PBEsol predicts that the (100) facet of TaIr (space group Pmma, no. 51) (20.6 Å thick) has a vacuum work function of 4.50 eV. r²SCAN+SOC gives the (110) facet of α-TiPt (8.2 Å thick) a vacuum work function of 4.31 eV. MS-B86bl predicts that the (100) facet of FeCoPtNi (space group I-4m2, no. 119) (3.7 Å thick) has a vacuum work function of 4.55 eV. HSE06 predicts that the (010) facet of La2PdGe2 (space group C2/m, no. 12) (6.6 Å thick) has a vacuum work function of 3.27 eV. HSE06 predicts that the (110) facet of Ca2BiAs (space group P4/mmm, no. 123) (12.5 Å thick) has a vacuum work function of 3.66 eV. PBEsol gives the (100) facet of DyFe4Si2 (space group P42/mnm, no. 136) (7.0 Å thick) a vacuum work function of 4.65 eV. HISS gives the (100) surface of W2Al5 (space group P4/mbm) (4.6 Å film) (remark: doubtful) a vacuum work function of 4.56 eV. r²SCAN+D3(BJ)-ATM predicts that the (010) surface of Ba8Au2P (space group C2/m) (9.9 Å film) has a vacuum work function of 2.18 eV. r²SCAN+rVV10 gives the (001) facet of Zr2TaGe6 (space group C222, no. 21) (20.8 Å thick) a vacuum work function of 3.71 eV. PBEsol gives the (010) facet of CrFe2Rh3 (space group Cmmm, no. 65) (16.8 Å thick) (remark: doubtful) a vacuum work function of 4.83 eV. r2SCAN predicts that the (001) facet of Nb2W (space group I4/mmm, no. 139) (9.7 Å thick) has a vacuum work function of 3.85 eV. r2SCAN predicts that the (100) surface of CdSn4Te5 (space group I4/m) (19.7 Å film) has a vacuum work function of 4.25 eV.